Simulation summary

1. NaVO2(OH)2 (space group Pnma): DD-r²SCANH excess of the least direct gap over the band gap by DD-r2SCANH 0.00 eV
2. CuAlSiSe4 (space group I-4): DD-r²SCANH with spin-orbit coupling excess of the least direct gap over the band gap by DD-r2SCANH 0.00 eV
3. SrAl2O4 (strontium aluminate) (space group Pnma): DD-r²SCANH with spin-orbit coupling excess of the least direct gap over the band gap by DD-r2SCANH 0.00 eV
4. Li3VS4 (space group P-43m): DD-r²SCANH excess of the least direct gap over the band gap by DD-r2SCANH 0.30 eV
5. BaCeO3 (barium cerate) (space group Pnma): DD-r²SCANH with spin-orbit coupling excess of the least direct gap over the band gap by DD-r2SCANH 0.00 eV
6. layered antiperovskite Li7O2Br3: DD-r²SCANH with spin-orbit coupling excess of the least direct gap over the band gap by DD-r2SCANH 0.19 eV
7. K4Mo3O10(OH)2 (space group P1): DD-r²SCANH with spin-orbit coupling excess of the least direct gap over the band gap by DD-r2SCANH 0.04 eV
8. YOI (yttrium oxyiodide) (space group P4/nmm): DD-r²SCANH with spin-orbit coupling excess of the least direct gap over the band gap by DD-r2SCANH 0.25 eV
9. AlRhF6 (space group R-3): DD-r²SCANH with spin-orbit coupling excess of the least direct gap over the band gap by DD-r2SCANH 0.00 eV
10. LaYAl2O6 (space group Pmc21): DD-r²SCANH with spin-orbit coupling excess of the least direct gap over the band gap by DD-r2SCANH 0.00 eV
11. K4CdBeO4 (space group I222): DD-r²SCANH with spin-orbit coupling excess of the least direct gap over the band gap by DD-r2SCANH 0.23 eV